Q: What does DFT (LDA) give for ZrTi3Pd2 (Amm2) (remark: doubtful: it includes the strain energy of another functional's geometry)?
A: The formation energy is -0.4 eV per atom.

Task: estimate the TPSS result for Ta4AlW5 (P4/mmm) (+1% biaxial strain in the (001) plane).
Answer: density of states within about 0.2 eV of the Fermi energy 0.690 states/eV per atom, strain energy per atom 3.915 meV/atom and avg. in-plane stress (+ = tension) 4.115 GPa

Task: estimate the PBEsol+SOC result for cubic rubidium tantalum manganese fluoride (Rb2TaMnF6) (Fm-3m, No. 225) (remark: doubtful: a reported test of magnetic order or of stability may not show what is said of it).
Answer: magnetic moment per atom 0.2 Bohr magnetons per atom

Task: estimate the rev-vdW-DF2 result for Sn2PtSe6 (P-31m) (+1.5% biaxial strain in the (0001) plane).
Answer: lowest zone-centre optic mode frequency (negative when imaginary) 51.52 cm⁻¹

Q: What does TM give for rhombohedral Ga5Al2SbAs6 (R3m, No. 160) (remark: doubtful: it includes the strain energy of another functional's geometry)?
A: The formation energy is -0.3 eV per atom.

Q: What does DFT-PBEsol give for cubic LiNbPtZn intermetallic (F-43m, No. 216)?
A: The hole effective mass mh* harmonically averaged over directions is 0.216 m0, the GH is 76.31 GPa, the E_VRH is 198.5 GPa, the C11 is 214.7 GPa and the C12 is 142.0 GPa.

Task: estimate the DFT-PBEsol result for tetragonal GeSi2 (I41/amd, No. 141) (+1% uniaxial strain parallel to [100]).
Answer: volume 21 Å³ per atom

Q: What does DFT-r2SCAN give for Cs2ThBr2Cl3I (Fmm2) (remark: doubtful: the cell and its end members may not have kept one structure)?
A: The formation energy referenced to the I4mm phases of Cs2ThBr5I and Cs2ThCl5I is 1.205 meV/atom.

Task: estimate the DFT-r2SCAN result for cubic TiTaMnNi intermetallic (F-43m, No. 216) (at the lattice parameters of TiTaMnIr).
Answer: density of states within about 0.2 eV of the Fermi energy 0.817 states/eV per atom, average vF 2.394 10⁵ m/s, spin polarization near EF -23.95 % and largest atomic spin magnetic moment 0.766 Bohr magnetons

Task: estimate the WC result for tetragonal NbAu2Ag intermetallic (P4/mmm, No. 123).
Answer: computed bandgap 0.0 eV

Task: estimate the DFT (LDA) result for tetragonal Mo2RuIr5Al4 intermetallic (I4/mmm, No. 139) (+0.8% uniaxial strain parallel to [100]).
Answer: density of states within about 0.4 eV of the Fermi energy 0.328 states/eV per atom

Task: estimate the GFN1-xTB (tight binding) result for rhombohedral Ga5P2As2Sb (R3m, No. 160) (P = 6 GPa) (remark: without LO-TO splitting).
Answer: top zone-centre optical mode 377 cm⁻¹

Task: estimate the DFT-PBEsol result for Cd4Hg2S3TeSe2 (Cm).
Answer: bulk modulus B0 53 GPa

Q: What does BEEF-vdW give for orthorhombic TlInZnSiTe4 (I222, No. 23)?
A: The hole effective mass mh* harmonically averaged over directions is 0.550 m0 and the highest Γ-point phonon frequency of the simulation cell is 329.5 cm⁻¹.

Task: estimate the DFT-HSE06 result for LaBiFeAlO6 (R3) (remark: not the ground state).
Answer: magnetic moment per atom 0.5 Bohr magnetons per atom

Task: estimate the DFT-r2SCAN result for orthorhombic hafnium vanadium iridium oxide (Hf2VIrO8) (Cmm2, No. 35) (at the lattice parameters of Hf2NbIrO8).
Answer: computed lowest direct bandgap 0.415 eV

Q: What does DFT-r2SCAN give for tetragonal mercury zinc selenide (HgZnSe2) (P-4m2, No. 115) (P = 1.5 GPa)?
A: The volume is 25 Å³ per atom.

Task: estimate the optB88-vdW result for TaSi3C4 (P3m1) (remark: doubtful: it includes the strain energy of another functional's geometry).
Answer: formation energy -0.1 eV per atom

Task: estimate the DFT-r2SCAN result for rhombohedral Y2TeS (R3m, No. 160).
Answer: average vF 3.237 10⁵ m/s

Q: What does DFT-r2SCAN give for cubic Au7Cu intermetallic (Fm-3m, No. 225)?
A: The density of states within about 0.2 eV of the Fermi energy is 0.295 states/eV per atom.

Q: What does TM give for monoclinic tungsten phosphide (WP4) (C2/c, No. 15)?
A: The formation energy is -0.2 eV per atom.

Q: What does DFT-r2SCAN give for tetragonal BaCaH2N2 (I41md, No. 109)?
A: The volume is 15 Å³ per atom.

Q: What does DFT (LDA) give for Ti4Zr4Bi3Sb (Amm2) (remark: doubtful: it includes the strain energy of another functional's geometry)?
A: The formation energy referenced to the I4/mmm phases of TiZrBi and TiZrSb is 2.112 meV/atom.

Task: estimate the DFT-PBEsol result for hexagonal VAl5 intermetallic (P6322, No. 182).
Answer: bulk modulus B0 110 GPa

Task: estimate the DFT (LDA) result for monoclinic potassium indium sulfide (KInS) (P21/m, No. 11) (remark: doubtful: it relaxed to a cell whose proportions differ from the given one's by over 8%).
Answer: volume 27 Å³ per atom

Q: What does vdW-DF-cx give for W2IrCo (I4/mmm)?
A: The density of states within about 0.2 eV of the Fermi energy is 0.491 states/eV per atom and the average vF is 6.408 10⁵ m/s.

Q: What does DFT (LDA) give for monoclinic Ge4Sn2SiC (Pm, No. 6)?
A: The volume is 21 Å³ per atom.

Q: What does B1WC give for Cu2GaAlSe4 (I-42m)?
A: The computed lowest direct bandgap is 1.365 eV.

Task: estimate the DFT-r2SCAN result for La2SbSe (R-3m).
Answer: intrinsic resistivity at 300 K 28 μΩ cm

Task: estimate the DFT-HSE06 result for rhombohedral manganese hafnium bromide (MnHfBr6) (R-3, No. 148).
Answer: electron band mass 1.03 m0

Task: estimate the DFT-PBEsol result for monoclinic barium calcium tin selenide (Ba2CaSnSe4) (P2/m, No. 10).
Answer: formation energy -1.6 eV per atom

Q: What does DFT-r2SCAN give for monoclinic Cu2ZnSiS4 (CZSiS) (Pc, No. 7) (ε_biax = -1.5% in the (001) plane)?
A: The static relative permittivity is 9.